Compound & System & Theory & Remark & Surface reaction energy ΔE, each adsorbate in its own cell [eV] \\
\hline
NH3(ads) → NH2(ads) + H(ads) on Ru(0001) at a PF3 precoverage of 2.9 nm⁻² & A = 1.02 nm² & RPBE//rev-vdW-DF2 & not checked against measurements & 0.14 \\
cyclo[C(CH2)CHCHCHCH]* + * → cyclo[C(CH)CHCHCHCH]* + H* over Rh(100) & - & r²SCAN+rVV10//rev-vdW-DF2 & not checked against measurements & 0.23 \\